Simulation summary

compound	symmetry	theory	remark	result
Ru(10-10) [P6_3/mmc]/TiNiSn(100) [F-43m] Schottky contact	-	r2SCAN+rVV10 with HSE06 band edges	this method failed a lab check: a barrier's change between two metals on one substrate	barrier height Φ_Bn 0.234 eV; barrier height Φ_Bp 0.361 eV
F-43m ZnSe(110) on Pbam Bi2Al4O9(010)	-	r2SCAN+rVV10	-	W_sep 0.378 J m-2; shortest interfacial contact distance 1.99 Å; interface dipole 1.32 eV
TiTe	P63/mmc	r2SCAN	-	K_0 59 GPa
Ca2AsI(0001) [R-3m] covered by HfRu(111) [Pm-3m]	-	r2SCAN+rVV10	-	shortest interfacial contact distance 2.81 Å; interface dipole -0.0949 eV